Calculated properties

stannic sulfide (Pnnm), on the lattice of PbS2 / vdW-DF2 / lowest Γ-point phonon frequency excluding acoustic modes (imaginary reported as negative): -74.58 cm^-1